monoclinic (P21/c) HfO2 with La on 6.25% of the cation sites and Nb on 6.25% of the cation sites, stress-free, one quasi-random Hf28La2Nb2O64 cell
functional: LDA
remark: not checked against measurements
mean optical permittivity: 5.12

Mg/W co-substituted Hf0.5Zr0.5O2 (monoclinic, P21/c) with cation fractions of 3.12% and 3.12%, respectively, σ = 0, single SQS configuration, Hf15Zr15MgWO64
functional: r2SCAN+rVV10
remark: not checked against measurements
mean optical permittivity: 4.78

(Al, Ta)-codoped t-ZrO2 (P42/nmc) with dopants on 3.12% and 3.12% of cation sites, respectively, σ = 0, single SQS configuration, Zr30AlTaO64
functional: LDA
remark: not checked against measurements
mean optical permittivity: 5.56

Lu/Nb co-substituted ZrO2 (monoclinic, P21/c) with cation fractions of 3.12% and 3.12%, respectively, σ = 0, single SQS configuration, Zr30LuNbO64
functional: GGA-PBEsol
remark: not checked against measurements
mean optical permittivity: 5.34

monoclinic (P21/c) Hf0.5Zr0.5O2 with W on 12.5% of the cation sites and compensating vacancies on 6.25% of the cation sites, stress-free, one quasi-random Zr14Hf12W4O64 cell
functional: GGA-PBEsol
remark: not checked against measurements
mean optical permittivity: 5.27

Fe-doped monoclinic Hf0.5Zr0.5O2 (P21/c) with Fe on 18.8% of cation sites and charge-compensating vacancies on 4.69% of O sites, σ = 0, single SQS configuration, Hf13Zr13Fe6O61
functional: r²SCAN
remark: not checked against measurements; an electronic state is unsure
mean optical permittivity: 4.91

polar orthorhombic (Pca21) HfO2 with Sn on 3.12% of the cation sites, stress-free, one quasi-random Hf31SnO64 cell
functional: LDA
remark: not checked against measurements
mean optical permittivity: 5.16

Ga-doped, O-deficient tetragonal ZrO2 (P42/nmc) with Ga on 12.5% of cation sites and compensating vacancies on 3.12% of O sites, film constrained in plane to the (111) net of the polar phase, biaxially strained by +2%, own lowest-energy orientation, alloy modeled by one Zr28Ga4O62 SQS
functional: r2SCAN+rVV10
remark: not checked against measurements; the tetragonal cell is distorted, and is tetragonal only on average
mean optical permittivity: 4.88

tetragonal (P42/nmc) Hf0.5Zr0.5O2 with In on 12.5% of the cation sites and Nb on 12.5% of the cation sites, stress-free, one quasi-random Hf12Zr12In4Nb4O64 cell
functional: GGA-PBEsol
remark: not checked against measurements; the tetragonal cell is distorted, and is tetragonal only on average; the cell is held, and may deform if free
mean optical permittivity: 5.47

(Gd, Ta)-codoped t-HfO2 (P42/nmc) with dopants on 6.25% and 6.25% of cation sites, respectively, σ = 0, single SQS configuration, Hf28Gd2Ta2O64
functional: HSE06
remark: not checked against measurements; the tetragonal cell is distorted, and is tetragonal only on average
mean optical permittivity: 4.44

tetragonal P42/nmc Hf0.5Zr0.5O2 co-doped with Y on 3.12% of cation sites and H on 1.56% of anion sites, σ = 0, single SQS configuration, Zr16Hf15YO63H
functional: LDA
remark: not checked against measurements
mean optical permittivity: 5.40

Hf0.5Zr0.5O2 (T phase, P42/nmc symmetry), film constrained in plane to the (001) net of the polar phase, biaxially strained by +1%, own lowest-energy orientation, alloy modeled by one Hf16Zr16O64 SQS
functional: GGA-PBEsol
remark: not checked against measurements
mean optical permittivity: 5.33

monoclinic HfO2 of space group P21/c doped with La (6.25% of cation sites) and Si (3.12% of cation sites), compensated by vacancies on 1.56% of O sites, σ = 0, single SQS configuration, Hf29La2SiO63
functional: HSE06
remark: not checked against measurements
mean optical permittivity: 4.17

tetragonal (P42/nmc) Hf0.5Zr0.5O2 with Ga on 6.25% of the cation sites and compensating vacancies on 1.56% of the O sites, clamped to the polar phase's (001) plane at -1% biaxial strain, in its own lowest orientation, one quasi-random Hf15Zr15Ga2O63 cell
functional: GGA-PBEsol
remark: not checked against measurements
mean optical permittivity: 5.30

La-doped, O-deficient tetragonal HfO2 (P42/nmc) with La on 6.25% of cation sites and compensating vacancies on 1.56% of O sites, film constrained in plane to the (111) net of the polar phase, biaxially strained by -2%, own lowest-energy orientation, alloy modeled by one Hf30La2O63 SQS
functional: LDA
remark: not checked against measurements; the tetragonal cell is distorted, and is tetragonal only on average
mean optical permittivity: 5.16

monoclinic (P21/c) ZrO2 with Al on 6.25% of cation sites and F on 3.12% of anion sites, σ = 0, single SQS configuration, Zr30Al2O62F2
functional: GGA-PBEsol
remark: not checked against measurements
mean optical permittivity: 5.13